Computed values

| Compound | Space group | System | Functional | Remark | Result |
|---|---|---|---|---|---|
| SnSi₂C₃ | P3m1 | - | PW91 | - | hole conductivity effective mass (directional harmonic mean) 0.473 m_e; GH 133.1 GPa; Hill-averaged Young's modulus 315.9 GPa; elastic constant C11 365.6 GPa; elastic constant C12 77.33 GPa |
| wurtzite boron nitride | - | +2.4% uniaxial strain along [1-100], other dimensions held | GLLB-SC | - | hole conductivity effective mass (directional harmonic mean) 0.657 m_e |
| CsBa2PCl2 | P-6m2 | - | LAK | doubtful | hole conductivity effective mass (directional harmonic mean) 3.880 m_e |
| ReO3-type tungstia | - | +0.75% biaxial strain in the (110) plane | PBE | doubtful | hole conductivity effective mass (directional harmonic mean) 1.898 m_e |
| HgZn3S4 | P3m1 | +1.12% shear strain between [1-100] and [11-20] | r2SCAN | - | hole conductivity effective mass (directional harmonic mean) 0.614 m_e; E_strain 0.220 meV atom⁻¹; shearing stress 0.298 GPa |
| lead zirconium titanium oxide (Pb₃ZrTi₂O₉) | Pmm2 | +2% biaxial strain in the (010) plane | GLLB-SC | - | hole conductivity effective mass (directional harmonic mean) 0.663 m_e |
| Sc₂Ge₂Te₅ | P3̄m1 | -3% biaxial strain in the (0001) plane, other dimensions held | rVV10 | doubtful | hole conductivity effective mass (directional harmonic mean) 0.684 m_e |
| tin cadmium oxide (Sn₃CdO₄) | Cm | - | rev-vdW-DF2 | - | hole conductivity effective mass (directional harmonic mean) 1.521 m_e |